DFT results

InAuCu₂ [P4/mmm, no. 123] was studied in PBEsol, where its elastic constant C13 equals 130.3 GPa, its elastic constant C33 equals 147.8 GPa, its elastic constant C44 equals 65.87 GPa, its Drude plasma energy (mean over directions) equals 8.444 eV, its Drude plasma energy (in the basal plane) equals 8.544 eV and its Drude plasma energy (along c) equals 8.242 eV. Within PBEsol, Li₃H₂F [P3̄m1, no. 164] is found to have an elastic constant C13 of 10.91 GPa, an elastic constant C33 of 116.5 GPa, an elastic constant C44 of 41.16 GPa, a Poisson's ratio (Hill average) of 0.130, a longitudinal speed of sound in a polycrystal of 8.618 km/s and a transverse speed of sound in a polycrystal of 5.622 km/s. Within PBEsol, Mg2PtAg [P4/mmm] is found to have an elastic constant C13 of 87.87 GPa, an elastic constant C33 of 98.08 GPa, an elastic constant C44 of 67.09 GPa, a Poisson's ratio (Hill average) of 0.347, a longitudinal speed of sound in a polycrystal of 3.921 km/s and a transverse speed of sound in a polycrystal of 1.899 km/s. Within PBEsol, Cd₂GaZr [I4/mmm, no. 139] is found to have an elastic constant C13 of 66.93 GPa, an elastic constant C33 of 103.5 GPa, an elastic constant C44 of 31.09 GPa and a Poisson's ratio (Hill average) of 0.372. Within HISS, ordered Mg₀.₈Zn₀.₂Se [R3m, no. 160] is found to have an elastic constant C13 of 34.34 GPa, an elastic constant C33 of 93.87 GPa, an elastic constant C44 of 16.58 GPa, a Poisson's ratio (Hill average) of 0.335, a longitudinal speed of sound in a polycrystal of 4.689 km/s and a transverse speed of sound in a polycrystal of 2.334 km/s. PbTaTi₂ [P4/mmm, no. 123] was studied in r2SCAN, where its elastic constant C13 equals 88.24 GPa, its elastic constant C33 equals 201.6 GPa, its elastic constant C44 equals 78.13 GPa, its Poisson's ratio (Hill average) equals 0.297, its longitudinal speed of sound in a polycrystal equals 4.449 km/s and its transverse speed of sound in a polycrystal equals 2.389 km/s. Within PBEsol, CuScGeS4 [I-4] is found to have an elastic constant C13 of 38.53 GPa, an elastic constant C33 of 53.54 GPa, an elastic constant C44 of 18.30 GPa, a Poisson's ratio (Hill average) of 0.374, a longitudinal speed of sound in a polycrystal of 3.946 km/s and a transverse speed of sound in a polycrystal of 1.772 km/s. Within HSE06, ZnCsP [P6̄m2, no. 187] is found to have an elastic constant C13 of 7.83 GPa, an elastic constant C33 of 59.65 GPa, an elastic constant C44 of 14.54 GPa, a Poisson's ratio (Hill average) of 0.223, a longitudinal speed of sound in a polycrystal of 3.931 km/s and a transverse speed of sound in a polycrystal of 2.348 km/s. YScCu2 [P4/mmm] was studied in HSE06, where its elastic constant C13 equals 55.86 GPa, its elastic constant C33 equals 129.1 GPa, its elastic constant C44 equals 35.63 GPa, its Poisson's ratio (Hill average) equals 0.296, its longitudinal speed of sound in a polycrystal equals 4.707 km/s and its transverse speed of sound in a polycrystal equals 2.531 km/s. Within PBEsol, Mg₄BeS₅ [I4̄m2, no. 119] is found to have an elastic constant C13 of 54.78 GPa, an elastic constant C33 of 92.27 GPa, an elastic constant C44 of 27.78 GPa, a Poisson's ratio (Hill average) of 0.346, a longitudinal speed of sound in a polycrystal of 6.582 km/s and a transverse speed of sound in a polycrystal of 3.194 km/s. ZnPdPtHf [I4̄m2, no. 119] was studied in PBEsol, where its elastic constant C13 equals 167.9 GPa, its elastic constant C33 equals 277.7 GPa, its elastic constant C44 equals 77.17 GPa, its Drude plasma energy (mean over directions) equals 2.094 eV, its Drude plasma energy (in the basal plane) equals 2.493 eV and its Drude plasma energy (along c) equals 0.856 eV. Zn₂BeS₃ [R3m, no. 160] was studied in PBEsol, where its elastic constant C13 equals 47.72 GPa, its elastic constant C33 equals 172.0 GPa, its elastic constant C44 equals 34.13 GPa, its Poisson's ratio (Hill average) equals 0.295, its longitudinal speed of sound in a polycrystal equals 6.049 km/s and its transverse speed of sound in a polycrystal equals 3.263 km/s. Within LDA, Ti₂Pt₂GePb [R3m, no. 160] is found to have an elastic constant C13 of 113.7 GPa, an elastic constant C33 of 243.4 GPa, an elastic constant C44 of 52.94 GPa, a Poisson's ratio (Hill average) of 0.341, a longitudinal speed of sound in a polycrystal of 4.501 km/s and a transverse speed of sound in a polycrystal of 2.213 km/s. BaPtAl2 [R3m] was studied in PBEsol, where its elastic constant C13 equals 28.11 GPa, its elastic constant C33 equals 80.89 GPa, its elastic constant C44 equals 14.63 GPa, its Drude plasma energy (mean over directions) equals 3.805 eV, its Drude plasma energy (in the basal plane) equals 4.139 eV and its Drude plasma energy (along c) equals 3.029 eV. ScKPo₂ [P6₃/mmc, no. 194] was studied in PBEsol, where its elastic constant C13 equals 17.38 GPa, its elastic constant C33 equals 48.66 GPa, its elastic constant C44 equals 17.13 GPa, its Poisson's ratio (Hill average) equals 0.259, its longitudinal speed of sound in a polycrystal equals 2.873 km/s and its transverse speed of sound in a polycrystal equals 1.638 km/s. HgBaS₂ [R3̄m, no. 166] was studied in PBEsol, where its elastic constant C13 equals 25.27 GPa, its elastic constant C33 equals 66.35 GPa, its elastic constant C44 equals 0.87 GPa and its Poisson's ratio (Hill average) equals 0.448.